crystal  space group  case  method  remark  result
the reaction HCOOH* → HCO* + OH* on Ru(0001) precovered with 2.9 tmm per nm²  -  1.02 nm² cell, tmm: trimethylenemethane  RPBE//rev-vdW-DF2  an adsorbed state may be short-lived  Ea,rev (from separately adsorbed products) 0.38 eV
Mo(110), with half a layer of O in threefold hollows (2×1)  -  Zr atom (in C9H24N3Zr; bonded to 3 N, H and C, and to 2 O of the surface) of reacted Zr(NEtMe)4 (split into C9H24N3Zr (on Mo and O) and C3H8N (on Mo)), coverage 0.55 per nm²  r2SCAN on r2SCAN+rVV10 geometries  other products may be lower  Bader charge on Zr in the ground state 2.29 e; Bader charge of Zr with the core hole (hole charge included) 2.05 e; increase in the adsorbate's Bader electron population with the core hole (an overestimate of the charge transfer) 0.93
AlN  -  H_{i}-Zr_{Al}, charge +1, spin 1/2, about Cs symmetry, nucleus: N with 3 Al at 1.90 to 1.92 Å and 1 Zr at 2.09 Å, 2.19 Å from the atom with the most spin  DD-PBE0 on HSE06 geometries  this charge is never the stable one  isotropic hyperfine parameter A_iso of ¹⁴N 6.56 MHz; ¹⁴N anisotropic hyperfine constant b (A∥ = a + 2b) 2.99 MHz; ¹⁴N nuclear quadrupole coupling constant -0.79 MHz; Voronoi atomic spin population ρ 0.051 electrons
slab model of the orthorhombic Pca21 ZrO2 (010) surface (free-standing, 6 cation layers)  -  P ∥ c, 1 HCl(ads) per face, 27 Å² cell  r2SCAN on r2SCAN+rVV10 geometries  not checked against measurements; the bare film is only metastable  adsorption energy per HCl relative to the bare film (negative if favorable) -1.995 eV
gaseous InCp3  -  name: tris(cyclopentadienyl)indium  ωB97M-V//ωB97X-D3(BJ)  -  weight of C-centered 2p orbitals in the rearranged anion's excess-electron orbital 39 %; weight of In-centered 5s orbitals in the rearranged anion's excess-electron orbital 31 %; weight of In-centered 5p orbitals in the rearranged anion's excess-electron orbital 26 %; RMS radius of the excess-electron orbital in the rearranged anion 2.6 Å
ordered Hf0.5Zr0.5O2  Pc  H_{i}-W_{Hf}, net magnetization 2 μB (q = +1), 1 μB (q = 0), metastable geometry for q = +1  DD-r2SCAN  a lower electronic state was found; the host also self-traps holes; such values missed their lab check  vertical transition energy for radiative hole capture, initial charge state 0 0.84 eV
the aqueous cleavage of the Si-O bond of Si(OSiH3)(OH)2-OH (a cluster model of SiO2) by H2PO4⁻  -  3 further explicit waters, etchant at 1 mol/L, associative path  PBE0-D3(BJ)/SMD//B3LYP-D4  this method missed its lab check  Gibbs free energy change from the separated reactants to the product complex at 25 °C -6.4 kJ/mol
Ge(111), with one H on each top Ge atom  -  etch step (*Ge)GeH2(OH) → *GeH + GeH(OH)(g) (GeH(OH) leaving), 1.25 nm² cell  HSE06-D3(BJ)//r2SCAN+rVV10 with a ωB97M-V cluster correction  r2SCAN+rVV10 missed its lab check on desorption  ΔE_rxn (to separated products) 1.52 eV
amorphous InGaZnO4 (cooled at 270 K/ps)  -  In atom (bonded to 6 O; 3.76 Å from the defect) (the lower in coupling of 2 such) at an O vacancy with one H 4.6 Å away (charge +1; as H on metal; the missing O was bonded to 1 In and 3 Zn; the metals nearest to the vacant site are Zn at 1.9 Å, Zn at 2.3 Å, In at 2.6 Å, Zn at 2.9 Å and Ga at 3.2 Å)  HSE06 on r2SCAN geometries  such values missed their lab check, which had only other elements; a learned potential made the glass; includes a lasting rearrangement of the glass; the sign means little, as η is near 1  ¹¹⁵In nuclear quadrupole coupling constant (C_Q) -215 MHz
amorphous oxide of In and Ga in the atomic ratio 3:1  -  O atom (bonded to 3 In and 1 Ga; 3.34 Å from the defect) at an O vacancy with one H 2.6 Å away (charge -1; as H on metal; the missing O was bonded to 3 In; the metals nearest to the vacant site are In at 1.6 Å, In at 2.2 Å, In at 2.5 Å, In at 2.8 Å and Ga at 3.0 Å)  LAK on r2SCAN geometries  such values missed their lab check; a learned potential made the glass; it may ionize in a larger cell; metals trap two of the electrons, and in HSE06 such forms are almost never as stable as charge +1  ¹⁷O quadrupolar coupling constant C_Q 1.20 MHz
reaction MoO2Br2 (gas) + 5/2 SiH4 (gas) → MoSi2 (solid) + 1/2 SiBr4 (gas) + 3 H2 (gas) + 2 H2O (gas)  -  -  ωB97M-V with measured sublimation enthalpies and rev-vdW-DF2's formation energy of the solid  this method missed its lab check  ΔH_298K for the reaction -4.33 eV
gas-phase oxidative addition NbCp(CO)3 + CH3CH2I → Nb(C2H5)CpI(CO)3  -  -  PBE0-D3(BJ)//ωB97X-D3(BJ)  the same calculation in ωB97M-V missed its lab check on activation energies; backside and radical paths weren't searched  activation enthalpy at 298 K relative to the separated reactants on the singlet surface 8.1 kJ/mol
formation of SiH3* and SiH2* from SiH3SiH2* on the Si-terminated (110) face of Mo3Si precoated with silicon at 14.8 at./nm²  -  surface cell area 1.35 nm²  optB88-vdW//rev-vdW-DF2  the same calculation in rev-vdW-DF2 missed its lab check on clean surfaces' barriers; the surface itself rearranges; an adsorbed state may be short-lived; the layer has a lower arrangement that the search missed  Ea,rev (from separately adsorbed products) 1.87 eV
α-Al2O3  R-3c  Cu_{i}-Ca_{Al}, charge +1, spin 1/2, about C1 symmetry, nucleus: Cu with 6 O at 1.86 to 2.03 Å and 2 Al at 2.23 to 2.27 Å, part of the defect and with the most spin  PBEsol on HSE06 geometries  not checked against measurements  ⁶³Cu quadrupole coupling constant CQ -89.0 MHz
Al(CH3)2 adsorbed on Al/Ir-terminated IrAl(110) precovered with 9.8 F per nm²  -  1.02 nm² cell  rev-vdW-DF2  this method missed its lab check on clean surfaces; the surface itself rearranges; an adsorbed state may be short-lived; the layer has a lower arrangement that the search missed; the search may have missed a lower arrangement of the layer; may include a further rebuilding of the surface; it binds differently on the clean surface  change in E_ads with respect to the pristine surface (positive = less strongly bound) -1.03 eV
β-Si3N4(0001) covered with NH2 (6.0 nm⁻²) and NH (6.0 nm⁻²)  -  those unreacted N-H bonds that were held in place (14 per cell) around the step N-H* + N-Hf(NH2)3* → (N)2Hf(NH2)2* + NH3 (earlier: HfCl4 binds at N-H and loses Cl as HCl, then NH3 replaces the grafted group's Cl with NH2, releasing HCl (three times)), cell area 1.5 nm²  finite-field PBEsol  not checked against measurements; the product may have lower forms; each bond is taken as a local mode  combined infrared band strength of their stretches following the step, for polarisation normal to the surface 97 km/mol
bare Pd(111)  -  O atom (in C5MoO5; bonded to C; O-C 1.16 Å; one of 3 alike) of reacted Mo(CO)6 (split into C5MoO5 (on Pd) and CO (on Pd)), coverage 0.95 per nm²  RPBE ΔSCF on r2SCAN+rVV10 geometries  its lab check passed, but had no case like this; other products may be lower  O 1s BE (vs. EF, one-point calibration to experiment) 531.25 eV
SiO2  -  recoiling Si atom, α-quartz structure, bonded to 4 O, 180-atom cell at 0 K, kicked about 3° off [10-10], 50° from pointing at a bonded neighbour, on a line that passes 1.0 Å from the O atom 4.0 Å ahead  r2SCAN molecular dynamics  -  max. PKA displacement (E_PKA = 11.9 eV) 1.44 Å; max. PKA displacement (E_PKA = 14.3 eV) 1.75 Å; max. PKA displacement (E_PKA = 17.2 eV) 2.02 Å; max. PKA displacement (E_PKA = 20.6 eV) 2.30 Å; max. PKA displacement (E_PKA = 24.8 eV) 2.71 Å; max. PKA displacement (E_PKA = 29.7 eV) 3.07 Å
amorphous mixed oxide of indium, gallium and zinc in the atomic proportions 2:3:1  -  O atom (neighbours Ga at 1.87 Å (which has 4 O), In at 2.15 Å (5 O), In at 2.18 Å (6 O); 2.6 Å from the defect) at an O vacancy (charge +2; the missing O was bonded to 1 In and 2 Ga; nearest metals Ga at 2.2 Å, In at 2.3 Å, Ga at 2.4 Å, Ga at 3.4 Å and Zn at 3.5 Å), broadening = 1 eV, energy calibrated to expt. ZnO peak  r2SCAN with half a core hole  not checked against measurements; a learned potential made the glass  O K-edge absorption cross section at the 1st of 4 peaks 1.34 Mb; absolute height of the 2nd of 4 peaks in the oxygen K-edge absorption spectrum 0.99 Mb; photoabsorption cross-section σ at the 3rd of 4 O K-edge peaks 0.92 Mb; O K-edge XAS intensity at the top of peak 4 of 4 (as a cross section) 0.45 Mb
tetragonal HfSiO4  I4_1/amd  Y_{Hf}-F_{O}, charge +1, spin 1/2, about Cs symmetry, nucleus: O with 1 Si at 1.69 Å, 1 Hf at 2.27 Å and 1 Y at 2.45 Å, with the most spin  hybrid DFT (HSE06)  -  ¹⁷O A_iso -45.2 MHz; ¹⁷O anisotropic HFCC A_aniso (A∥ = A_iso + 2A_aniso) -109 MHz; e²qQ/h for ¹⁷O -11.8 MHz; quadrupolar asymmetry parameter ηQ 0.63; Voronoi atomic spin population ρ 0.711 electrons; atomic s spin population ρs (PAW sphere) 0.011 electrons
Si(CH2Cl)(CH3)2-OSiH3 cluster (model of a silylated oxide or low-k film) undergoing Si-O bond scission by water in aqueous solution  -  model with 3 extra explicit waters, reacting associatively in pure water  ωB97M-V/SMD//B3LYP-D4  this method missed its lab check  relative electronic energy of the product complex (separated reactants set to zero) -13.2 kJ/mol
amorphous In-Zn oxide (In:Zn = 1:1)  -  O atom (bonded to 2 In and 1 Zn at 1.98 to 2.11 Å), defect-free, quenched sample 7  r2SCAN with semicore states  such values missed their lab check; a learned potential made the glass  ¹⁷O quadrupolar coupling constant C_Q 5.23 MHz
cubic TiRu  Pm-3m  silicon diffusion by exchange with a vacancy, on the Ti sublattice, in a pair with one Ti vacancy  PBEsol on r2SCAN geometries  not checked against measurements  Eb(solute–vacancy), with Eb > 0 for attraction -0.05 eV
amorphous oxide of Ga and Zn in the atomic ratio 1:1  -  Ga atom (bonded to 4 O; 3.75 Å from the defect) at an O vacancy with one H 2.2 Å away (charge -1; as H on metal; the missing O was bonded to 1 Ga and 3 Zn; the metals nearest to the vacant site are Ga at 1.5 Å, Zn at 1.7 Å, Zn at 1.8 Å, Zn at 2.0 Å and Ga at 3.3 Å)  DFT (r2SCAN)  not checked against measurements; a learned potential made the glass; metals trap two of the electrons; without the cell's charged background, about 0.2 eV higher per unit of positive charge; with the core hole its sign may differ  Ga 1s BE shift (initial state only) vs. mean Ga BE of the defect-free film 0.12 eV; Ga 1s binding energy shift without final-state effects, relative to the same atom in the absence of the defect -0.12 eV
near-interface O vacancy in Al2O3/GaN(0001)  -  1.7 Å into the amorphous Al2O3 from interface 2, the N face, (000-1), of GaN against Al2O3, total charge +1, reaction: H in the O vacancy → the vacancy + H on a nearby anion  hybrid DFT (HSE06)  one path at one site in one model; an end point may not be fully relaxed; the path dips below its end; not checked against measurements  reaction energy, ΔE 2.63 eV
tetragonal WSi2  I4/mmm  Cl_{i}, Cl incorporated from HCl with loss of H2, at its preferred site coordinated to 2 W and 6 Si  DFT (r2SCAN)  not checked against measurements  energy of solution ΔE_sol (ZPE not included) 9.86 eV; zero-point-corrected energy of solution ΔE_sol 9.88 eV
amorphous-phase Ga2O3  -  O atom (bonded to 3 Ga; 3.33 Å from the defect) at an O vacancy (charge +2; the missing O was bonded to 3 Ga; nearest metals Ga at 1.6 Å, Ga at 2.1 Å, Ga at 2.2 Å, Ga at 3.1 Å and Ga at 3.3 Å)  DFT (r2SCAN)  such values missed their lab check; a learned potential made the glass; includes a lasting rearrangement of the glass  ¹⁷O quadrupolar coupling constant C_Q 6.12 MHz; ηQ 0.42
Be  P63/mmc  in tension along [2-1-10], other stresses relaxed  RPBE  the same calculation in r2SCAN missed its lab check  ideal tensile strength (first maximum of the true stress) 20.7 GPa
TiN(111):O (full layer at next-N sites) with H on 1 in 3 O  -  band of the O-H stretch of OH bonded to three Ti (4 modes per cell), cell area 0.9 nm²  rev-vdW-DF2  such values missed their lab check in r2SCAN+rVV10; an idealized termination  harmonic vibrational frequency (intensity-weighted average) 3648 cm^-1
GaAs(110)-supported Zn_5 cluster (bare support)  -  lowest-energy structure found, unreacted with the surface  DFT (PBEsol)  the same calculation in r2SCAN+rVV10 missed its lab check; the flat form isn't level  energy gain per atom on clustering of isolated adatoms (positive if clustering is favourable) 0.03 eV; energy per atom relative to the bulk metal 0.58 eV; E_bind per atom, free-atom reference (positive = stable) 1.00 eV; dissociation energy into adsorbed 3-atom and 2-atom clusters 0.04 eV
a single Ti adatom on diamond(111), with one H on each top C atom  -  -  r2SCAN+rVV10  -  nearest-neighbour distance to H at the saddle point for the most facile hop 2.54 Å; saddle-point height over the outermost atom of the clean surface, lowest-energy hopping path 2.25 Å; q_Bader at the saddle point of the easiest hop 0.10 e; absolute value of the Hirshfeld-projected spin moment on the adatom, easiest-hop TS 3.69 Bohr magnetons
fluorine occupying one sulfur site in a single layer of 2H-WS2 in vacuum with both in-plane lattice constants expanded by 2%  -  -  hybrid DFT (HSE06)  -  upper end of the range of stable charges 1 e; lower end of the range of stable charges 0.00 e